DFT results

Compound; Case; Functional; Remark; Result
Ta(NMe2)5 adsorbed on bare hexagonal La2O3(0001); adsorbed without dissociation, 0.83/nm²; rev-vdW-DF2//r²SCAN+rVV10; not checked against measurements; adsorption energy (negative if bound) -0.85 eV
CuI adsorbed on Al-terminated θ-CuAl2(001) precovered with 6.2 C2H5 per nm²; 1.46 nm² cell; RPBE//rev-vdW-DF2; "the same calculation in rev-vdW-DF2 missed its lab check on clean surfaces; the surface itself rearranges; the layer rearranges into a higher form than its reference, and a lower one may exist; the layer has a lower arrangement that the search missed"; "adsorption energy (negative if bound) -1.22 eV; change in adsorption energy from the clean surface (positive if weaker) 1.33 eV"
SiF2I2 on Si-terminated HfSi(210) (b < c < a setting); -; rev-vdW-DF2; "this method missed its lab check; an adsorbate has partly split"; "adsorption energy (negative if bound) -2.07 eV; formation energy (against HF(g), SiH4(g), HI(g) and H2(g)) -5.83 eV"
Cl atom adsorbed on the mixed Al/Rh-terminated RhAl(110) surface with 5.9 Cl/nm² preadsorbed; surface cell area 1.01 nm²; r²SCAN+rVV10//rev-vdW-DF2; the same calculation in rev-vdW-DF2 missed its lab check on clean surfaces; "adsorption energy (negative if bound) -2.99 eV; change in adsorption energy from the clean surface (positive if weaker) 0.70 eV"